{"compound": "Ag3Cd3In (010) surface", "space_group": "Ama2", "method": "PBEsol", "work function φ [eV]": 4.3}
{"compound": "NaCl-type ThSe (100) surface", "method": "r2SCAN", "work function φ [eV]": 2.4}
{"compound": "Sc2TcNi (101) surface", "space_group": "P4/mmm", "method": "r2SCAN", "work function φ [eV]": 3.2}
{"compound": "Sc2NiIn", "space_group": "Fm-3m", "system": "(331) surface, no spin", "method": "PBEsol", "work function φ [eV]": 3.9}
{"compound": "Y2NbC2 (0001) surface", "space_group": "P-3m1", "method": "r²SCAN+rVV10", "work function φ [eV]": 4.2}
{"compound": "NdHf3S6 (010) surface", "space_group": "Cmcm", "method": "r²SCAN+rVV10", "work function φ [eV]": 4.2}
{"compound": "L12 ZrPt3", "space_group": "Pm-3m", "system": "(221) surface", "method": "r²SCAN+rVV10", "work function φ [eV]": 4.6}
{"compound": "Li3Nb2N4 (0001) surface", "space_group": "R-3m", "method": "r2SCAN", "work function φ [eV]": 2.6}
{"compound": "Hf5ON4 (100) surface", "space_group": "I4/m", "method": "r2SCAN", "work function φ [eV]": 3.0}
{"compound": "WFe2Zn (331) surface", "space_group": "Fm-3m", "method": "r2SCAN", "work function φ [eV]": 4.5}
{"compound": "RuPtAl2 (001) surface", "space_group": "P4/mmm", "method": "r2SCAN", "work function φ [eV]": 4.3}
{"compound": "LiPtAl2 (111) surface", "space_group": "Fm-3m", "method": "r2SCAN", "work function φ [eV]": 3.3}